Computed values

DFT (r2SCAN) gives chalcopyrite magnesium germanium phosphide a ρ_calc of 2.99 g cm⁻³, an E_compound − E_competing phases of 4 meV/atom and a crystal binding energy relative to isolated atoms of 3.49 eV atom⁻¹. In experiments on MgGeP2 (sphalerite, F-43m), the density is 2.92 g/cm³ (298 K, X-ray). hybrid DFT (HSE06) predicts that Na18MnV5Cl36 (sodium manganese vanadium chloride) (No. 3) has a ρ_calc of 2.09 g cm⁻³ and an E_compound − E_competing phases of 35 meV/atom.